Simulation summary

gaseous Fe(iPr-amd)2⁻, quartet, anion of: bis(N,N'-diisopropylacetamidinato)iron
functional: ωB97X-D3(BJ)
remark: more diffuse functions might bind the anion more; the ion is at best metastable
shortest Fe-N distance (center to ligand): 2.161 Å
longest Fe-N distance (center to ligand): 2.170 Å
smallest N-Fe-N angle: 62 degrees
largest N-Fe-N angle: 143 degrees